| compound | case | functional | remark | result |
|---|---|---|---|---|
| wurtzite ZnO | Ag_Zn-N_O complex, minimum-energy configuration at every charge state | HSE06 | not checked against measurements | lowest principal value of the elastic dipole tensor for q = -1, E_F = E_VBM (positive = expansive) 5.7 eV; intermediate principal double-force moment of the defect (elastic dipole, positive = expansive), charge -1, Fermi level at the top of the valence band 7.9 eV; largest elastic dipole eigenvalue at charge -1, Fermi energy at the valence-band maximum (positive if the lattice expands) 7.9 eV |
| H-saturated Si(100)-2×1 (two H per dimer, one on each Si) | reaction Si-H* + SiH2(NHtBu)2 → Si-SiH2(NHtBu)* + tBuNH2 (ligand exchange on a hydrogen-ended surface), computational cell spanning 1.18 nm^2 | RPBE//r²SCAN+rVV10 | not checked against measurements; a lower path may exist; crowded by its periodic images; the saddle may be that of another motion | energy barrier relative to the adsorbed reactants 1.22 eV; E_TS relative to the separated reactants 1.60 eV; reverse activation energy (largest rise from a minimum to a saddle point) 0.99 eV; largest energy rise from any state to any later state along the reaction coordinate, including product desorption 1.60 eV |
| conversion of H2O2 and SiF2(OH)(NHSiH3) to SiH3(NH2) and SiF2(OH)(OOH) in an aqueous medium | solutes in molecular (undissociated) form, 1 M in pure water, implicit solvation only | LC-ωPBE-D3(BJ)/SMD//B3LYP-D4 | checked against only a few measurements | Gibbs free energy of reaction at 25 °C 9.9 kJ/mol |
| chlorinated m-HfO2(-111) with 2.3 on-top Cl and 6.9 bridge-site Cl per nm² | recoil ejection of O from the surface, recoil of an O lying 2.20 Å below the topmost atom (3 O-Hf bonds to the surface) at 25° to the outward normal, random open azimuth, 1.31 nm² supercell at 0 K | r²SCAN+rVV10 on r²SCAN geometries | not checked against measurements | energy required to fully detach neutral O without re-optimisation of any atomic positions 9.35 eV |
| In2O3 with an amorphous structure | O atom (bonded to 4 In; 3.41 Å from the defect) at interstitial H (charge -1; as a hydroxyl; nearest metals In at 2.6 Å, In at 2.7 Å, In at 2.7 Å, In at 2.9 Å and In at 3.5 Å) | r2SCAN | not checked against measurements; a learned potential made the glass; it may ionize in a larger cell; metals trap two of the electrons, and in HSE06 such forms are almost never as stable as charge +1; includes a lasting rearrangement of the glass; without the cell's charged background, about 0.2 eV higher per unit of positive charge; with the core hole its sign may differ | initial-state O 1s core-level binding energy shift relative to the O average in the defect-free film 0.18 eV; initial-state O 1s core-level shift (CLS) from the same atom's binding energy in the pristine structure -0.18 eV |
| subsurface interstitial O under the stepped Ir(211) surface | the most weakly bound atom of an adsorbed layer of 15.1 O atoms/nm² (11 per cell), with the others left on the surface, most stable site up to 2.15 Å deep | RPBE on rescaled rev-vdW-DF2 geometries | the same calculation in rev-vdW-DF2 missed its lab check on pure metals | energy relative to the O adatom -0.03 eV |
| the reaction CpH* → (Cp)* + H* on Rh(100) | - | RPBE//rev-vdW-DF2 | - | transition-state energy relative to the adsorbed reactant 0.25 eV; TS energy vs. gas-phase reactant -0.88 eV |
| amorphous Ga-Zn-O with Ga:Zn = 5:1 | O atom (bonded to 2 Ga and 1 Zn; 3.51 Å from the defect) at interstitial H (charge -1; as a hydroxyl; nearest metals Ga at 2.3 Å, Ga at 2.6 Å, Ga at 2.7 Å, Zn at 3.0 Å and Ga at 3.2 Å) | r2SCAN | such values missed their lab check; a learned potential made the glass; metals trap two of the electrons; includes a lasting rearrangement of the glass | oxygen-17 quadrupolar coupling C_Q 4.37 MHz; electric field gradient asymmetry parameter 0.32 |